DFT results

With r²SCAN+rVV10, we obtain for monoclinic La6Bi2SbTe3 in #12 a PDOS(EF) of lanthanum 5d orbitals per eV per atom of La of 0.64, a PDOS(EF) of lanthanum 4f orbitals per eV per atom of La of 0.13, a PDOS(EF) of bismuth 6s orbitals per eV per atom of Bi of 0.002, a PDOS(EF) of bismuth 6p orbitals per eV per atom of Bi of 0.090, a PDOS(EF) of antimony 5s orbitals per eV per atom of Sb of 0.002 and a PDOS(EF) of antimony 5p orbitals per eV per atom of Sb of 0.070.
Calculations on orthorhombic CuAlSeS in #24 with r²SCAN + spin-orbit coupling yield a SOC-induced valence-band spin splitting of 2 meV, a linear-in-k valence-band spin-splitting parameter of 0.07 eV Å and a spin splitting of the conduction band of 0.00 meV.
With r²SCAN, we obtain for orthorhombic MnPd2Au3 in #70 a density of states at the Fermi energy including spin-orbit interaction of 0.32 per eV per atom.
With r²SCAN, we obtain for rhombohedral YAu2Zn2Ga2 in #166 an average Bader volume of Y of 16.2 Å^3, an average Bader volume of Au of 23.9 Å^3, an average Bader volume of Zn of 14.0 Å^3 and an average Bader volume of Ga of 17.7 Å^3.
With r²SCAN + spin-orbit coupling, we obtain for tetragonal Ti4VMn5 in #123 a spin magnetization μ₀M of 0.32 T.
Calculations on monoclinic RhPd3Ge4 in #6 with r²SCAN yield an interband ε2 at 3 eV of 16 and an interband ε2 at 5 eV of 11.
Calculations on trigonal C12H24Br8Fe3N24 in #147 with r²SCAN+rVV10 yield an electron density-of-states effective mass of 17 m₀, a CB effective density of states at 300 K of 1.8e+21 cm^-3, an energy separation to the next conduction band of the same spin of 0.00 eV, a valence band DOS mass of 13 m₀, an effective density of states for holes at T = 300 K of 1.2e+21 cm^-3 and an energy separation to the next valence band of the same spin of 0.07 eV.
With r²SCAN, we obtain for trigonal Sc3TiSn2C2 in #156 a tin 5p band centre (filled states only, Fermi level at zero) of -2.67 eV, a C 2p orbital occupancy per atom of 3.5 and a carbon 2p band centre (filled states only, Fermi level at zero) of -2.54 eV.
Calculations on orthorhombic Sr3Au2Al9 in #71 with r²SCAN yield a width of the energy range where the principal components of Re ε differ in sign of 0.00 eV and a ⟨ε2^inter⟩ (800–2500 nm) of 35.
With r²SCAN, we obtain for monoclinic NaCeSiS4 in #11 an electron density-of-states effective mass of 18 m₀, a CB effective density of states at 300 K of 1.9e+21 cm^-3, an energy separation to the next conduction band of the same spin of 0.01 eV, a valence band DOS mass of 23 m₀, an effective density of states for holes at T = 300 K of 2.8e+21 cm^-3 and an energy separation to the next valence band of the same spin of 0.03 eV.
Calculations on tetragonal dilithium hexafluoroiridate in #136 with r²SCAN yield a magnetic moment of 0.1 Bohr magnetons per atom.
Calculations on monoclinic Na3SmTb2S6 in #12 with HSE (remark: 4f levels left out) yield a computed Eg of 3.1 eV.